Computed values

Formula, Space group, System, Method, Remark, ⁹¹Zr anisotropic hyperfine coupling constant b (A∥ = a + 2b) [MHz]
baddeleyite (ZrO2), -, "Hf_Zr–La_Zr complex, charge 0, spin 1/2, about C1 symmetry, nucleus: Zr with 7 O at 2.04 to 2.25 Å, 3.19 Å from the atom with the most spin", r2SCAN on HSE06 geometries, "a lower, rearranged state exists; the isotropic part lacks core polarization; in a test radical the isotropic part was over 25% off the all-electron value", 0.18
ordered Hf0.5Zr0.5O2, No. 7, "Y_Zr–V_O complex, polar orthorhombic phase, Hf and Zr in alternate (001) planes, charge 0, spin 1/2, on the O site with 1 Hf and 2 Zr at a mean 2.11 Å, about C1 symmetry, nucleus: Zr with 6 O at 2.01 to 2.25 Å, 3.59 Å from the atom with the most spin", r2SCAN on HSE06 geometries, the isotropic part lacks core polarization; in a test radical the isotropic part was over 25% off the all-electron value, -10.3